Computed values

gas-phase DEA reaction SiClI$_{3}$ + e⁻ → SiI$_{3}$ + Cl⁻ by PBE0-D3(BJ)//ωB97X-D3(BJ) (remark: not checked against measurements) → minimum energy thermochemically required for the reaction at 0 K 0.66 eV
amorphous SiO$_{2}$ with 4.1×10¹⁴ OH/cm², reaction BuCCH → C6H9* + H* (by C-H scission, opening one of the surface's Si-O bonds; BuCCH = 1-hexyne), supercell area 1.45 nm², p$_{gas}$ = 10 Pa by transition-state theory on optB88-vdW//r2SCAN+rVV10 (remark: r2SCAN+rVV10 missed its lab check on sticking probabilities; a higher saddle may lie on the way; one patch of a glass that a learned potential made; the product can fall back, so it assumes a further step that takes 1 s; the slab has a lower form; with estimated vibrations) → log10 of the site-normalised net rate (s⁻¹) at 150 °C, parallel reactions not considered -13.6, log10 of the site-normalised net rate (s⁻¹) at 250 °C, parallel reactions not considered -12.1, log10 of the site-normalised net rate (s⁻¹) at 350 °C, parallel reactions not considered -12.4, log10 of the site-normalised net rate (s⁻¹) at 450 °C, parallel reactions not considered -12.7
reaction 4 MoOCl3(g) → Mo(s) + 3 MoCl4(g) + 2 O2(g) by r2SCAN+rVV10//rev-vdW-DF2 (remark: this method missed its lab check, putting depositions too far uphill) → reaction energy without zero-point or thermal corrections 9.33 eV, reaction free energy at 200 °C with each gas at 1 bar 9.02 eV, reaction free energy at 300 °C with each gas at 1 bar 8.96 eV, reaction free energy at 400 °C with each gas at 1 bar 8.90 eV
gas-phase reaction Hf(MeCp)(OtBu)3 → Hf(MeCp)(OH)(OtBu)2 + Me2C=CH2 by r2SCAN-D4//PBE0-D3(BJ) (remark: not checked against measurements) → enthalpy of reaction at 298 K 75.6 kJ/mol
H-terminated Si(111) (one H per surface Si) after addition of 0.9 HF per nm², recoil ejection of F from the surface, F knocked outward at 0° to the surface normal, no atom higher, 1 F-Si bond to the substrate, 1.15 nm² supercell at 0 K by r²SCAN → pre-recoil F–Si bond distance between the kicked species and the surface 1.63 Å, initial Bader charge of the F recoil atom -0.86 e
isolated Li atom on free-standing monolayer 1H-MoS$_{2}$ with one ring bounded by three vacant S columns, adatom at its adsorption site, supercell with 75 sheet atoms by HSE06+rVV10 on r2SCAN+rVV10 geometries → HOMO energy relative to the vacuum level on the atom's side -5.74 eV, LUMO energy relative to the vacuum level on the atom's side -4.89 eV
gas-phase TS for Al(CH$_{3}$)$_{3}$ + Si(OH)$_{2}$(OSiH$_{3}$)$_{2}$ → Al(OSi(OH)(OSiH$_{3}$)$_{2}$)(CH$_{3}$)$_{2}$ + CH$_{4}$, singlet path; second reactant: a molecular model of a geminal silanol; surface modeled: silica by ωB97X-D3(BJ) → length of the forming H–C bond 1.55 Å, Mayer bond order of the forming H-C bond 0.35
amorphous In-Zn-O with In:Zn = 2:1, In atom (bonded to 5 O; 3.84 Å from the defect) at an O vacancy holding one H (charge -1; as H on metal; the missing O was bonded to 3 In and 1 Zn; nearest metals In at 1.8 Å, In at 2.0 Å, Zn at 2.1 Å, In at 3.2 Å and In at 3.4 Å) by LAK on r2SCAN geometries (remark: such values missed their lab check, which had only other elements; a learned potential made the glass; it may ionize in a larger cell; metals trap two of the electrons, and in HSE06 such forms are almost never as stable as charge +1; includes a lasting rearrangement of the glass) → indium-115 quadrupolar coupling C_Q 165 MHz
Ir(111): cyclo[CCH$_{2}$CH$_{2}$CHCHCH$_{2}$CH$_{2}$CH]* → cyclo[CCH$_{2}$CH$_{2}$CHCCH$_{2}$CH$_{2}$CH]* + H* by harmonic transition-state theory on RPBE//rev-vdW-DF2 → log10(k$_{f}$/s⁻¹) at 200 °C 10.9, log10(k$_{f}$/s⁻¹) at 300 °C 11.2, log10(k$_{f}$/s⁻¹) at 400 °C 11.5, lg(k$_{rev}$/s⁻¹) at 300 °C, site-normalised, unit coverages 7.4
monoclinic ZrO2 (P21/c), Si on Zr's site next to interstitial O, charge -2, on the O site with 3 Zr at 2.05 to 2.16 Å, atom: Si with 4 O at 1.63 to 1.68 Å, part of the defect by r2SCAN ΔSCF (remark: such values missed their lab check; the frozen core may make Si's shifts 10 to 20% too large) → Si 2p binding energy minus that of silicon substituting for zirconium in charge state 0 -0.50 eV, initial-state term of ΔE$_{B}$(Si 2p) (reference: Si on the Zr site, defect charge 0) -0.53 eV, final-state contribution to the Si 2p core-level shift relative to Si on the Zr site in charge state 0 0.03 eV
Ni(100) + 16.7 N/nm² (adsorbed on the bare surface), cell area 0.96 nm² by r2SCAN+rVV10 (remark: a rebuilt layer, which a real surface needn't reach; its electronic state is in doubt) → mean net atomic charge (Bader) before modification, surface Ni that gains 2 added N neighbors 0.00 e, ⟨q$_{Bader}$⟩ after modification, surface Ni coordinated by 2 added N 0.47 e, average backbond length to Ni before the modification for surface Ni bound to 2 of the added N (intact backbonds only) 2.438 Å, mean bond distance from surface Ni carrying 2 added N to its back-bonded Ni neighbours, intact bonds, after modification 2.647 Å
isolated neutral N–Os atom pair, lowest state found, E(AB) − E(A) − E(B) by scalar-relativistic Hartree-Fock (remark: not checked against measurements) → V(r = 0.2 Å) 8344.9 eV, V(r = 0.25 Å) 5118.2 eV, V(r = 0.3 Å) 3336.2 eV, V(r = 0.35 Å) 2236.2 eV, V(r = 0.4 Å) 1542.2 eV, V(r = 0.45 Å) 1096.2 eV